According to DFT (r2SCAN), ABW-type LiZnPO<sub>4</sub>·H<sub>2</sub>O(100) (outermost layer H (out of H2O), subsurface OH (out of H2O), O, Zn and PO) has a perpendicular relaxation of the outermost hydrogen atoms away from the slab's central plane of 0.19 Å.

According to DFT (r2SCAN), Zr<sub>3</sub>Ti<sub>2</sub>Ga<sub>3</sub>(10-11) (#193) (outermost layer a half-occupied layer of Zr, subsurface TiGa, ZrGa, TiGa and 2 Zr) has a perpendicular relaxation of the outermost zirconium atoms away from the slab's central plane of -0.34 Å.

At the DFT (r2SCAN) level, the (40-1) surface of InCr5Se8 (Cm) (ending in Se over Cr, Se, 2 Se, Cr and In, from the bulk band edges) shows a conduction band minimum below the vacuum level of 5.15 eV.

At the DFT (r2SCAN) level, the (110) surface of Ti2Rh6B (Fm-3m) (ending in 2 Rh over Ti2Rh2B) shows a surface formation energy of 2.75 J/m².